monoclinic HfO2 [P21/c], Au dopant on a Hf site, net spin 1 μB at charge -2 and 0 μB at charge -3
functional: DD-r2SCAN
remark: it has rearranged away from the named sites; the carrier changes its orbital on the way; one vibration describes it poorly; the host also self-traps holes; such barriers missed their lab check, and real ones can be far lower
activation barrier for capture of a hole at charge -3, Marcus model: 0.58 eV